formula & symmetry & method & spectral reflectance R(λ) at 450 nm [%] & spectral reflectance R(λ) at 550 nm [%] & spectral reflectance R(λ) at 633 nm [%] & spectral reflectance R(λ) at 650 nm [%] \\
\hline
Cu$_{9}$BaSi$_{4}$ & I4/mcm & r2SCAN & 54 & 58 & 55 & 55 \\
InPtYb & P$\bar{6}$2m & r2SCAN & 44 & 50 & 59 & 59 \\